r2SCAN meta-GGA predicts that Na2Dy2Cu4Sc2S9 in C2/m has a formation energy of -1.56 eV/atom. r2SCAN meta-GGA predicts that SrNiO2 (strontium nickel oxide) in P212121 has a formation energy of -2.07 eV/atom. r2SCAN meta-GGA gives intermetallic LaCuAl3 in I4mm a formation energy of -0.51 eV/atom. r2SCAN+rVV10 predicts that Zn3Se2S in Cmc21 has a formation energy of -0.87 eV/atom. r2SCAN meta-GGA gives intermetallic Na4Pt4Cu3Ag in C2/m a formation energy of -0.23 eV/atom. GGA-PBEsol gives intermetallic IrPt2Cu2 in P21/m a formation energy of -0.08 eV/atom. GGA-PBEsol predicts that corundum-type iron sesquioxide has a formation energy of -1.31 eV/atom. When it is measured, the formation enthalpy is -824.2 kJ/mol (α, 298 K). r2SCAN+rVV10 predicts that Ga2AlAs3 (gallium aluminum arsenide) in Pmn21 has a formation energy of -0.49 eV/atom. HSE06 hybrid DFT predicts that HgInAlSiAs4 in I-4 has a formation energy of -0.27 eV/atom. r2SCAN meta-GGA gives SnV16S24 (tin vanadium sulfide) in P-31m a formation energy of -1.15 eV/atom. r2SCAN meta-GGA gives CsYO2 (cesium yttrium oxide) in P63/mmc a formation energy of -2.90 eV/atom. r2SCAN+D4 gives Ta16SiSe8 in P4mm a formation energy of -0.46 eV/atom. r2SCAN+rVV10 gives In4As3Se in I-42m a formation energy of -0.33 eV/atom. r2SCAN meta-GGA predicts that Pd4Sb (palladium antimonide) in C2/m has a formation energy of -0.32 eV/atom. r2SCAN meta-GGA gives LiHgSi3B3O12 in P-1 a formation energy of -2.52 eV/atom. r2SCAN meta-GGA predicts that LuGaO3 in R-3 has a formation energy of -2.88 eV/atom. r2SCAN meta-GGA gives Sc4Ta3C7 (scandium tantalum carbide) in P2/m (spin-restricted) a formation energy of -0.78 eV/atom. r2SCAN meta-GGA predicts that N-Nb2O5 in C2/m has a formation energy of -2.88 eV/atom. Experiment gives Nb2O5 (phase not stated) a formation enthalpy of -1905 kJ/mol (298 K). r2SCANh predicts that AgScIn7Al7O24 in P3m1 has a formation energy of -2.46 eV/atom. r2SCAN+U predicts that Fe2Ti3O8 in P43212 has a formation energy of -2.73 eV/atom. r2SCAN+rVV10 predicts that Cd2Be3Se5 in C2 has a formation energy of -0.82 eV/atom. r2SCAN meta-GGA predicts that Li8Th3HfTe12 (lithium thorium hafnium telluride) in C2 has a formation energy of -1.25 eV/atom. r2SCAN meta-GGA predicts that YHfN2 (yttrium hafnium nitride) in R-3m has a formation energy of -1.99 eV/atom. r2SCAN meta-GGA predicts that Li2WO4 in P-1 has a formation energy of -2.40 eV/atom. As measured, Li2WO4 (hexagonal, R-3) has a formation enthalpy of -1603.7 kJ/mol (298 K).